1. InGaTe2, isolated sheet: DFT-LDA wavenumber of the lowest-lying optical phonon at the Brillouin zone centre (negative if imaginary) 37.91 cm⁻¹
2. orthorhombic NbMo (space group Cmmm, no. 65), shear strain of +1.5% between the [010] and [100] directions: GGA-PBE wavenumber of the lowest-lying optical phonon at the Brillouin zone centre (negative if imaginary) 190.0 cm⁻¹